film of cubic HfO₂(111) on WS₂(0001) / r²SCAN+rVV10 / work of separation per unit area 0.37 J m⁻² / closest atomic contact across the interface 3.04 Å / interfacial dipole 0.08 eV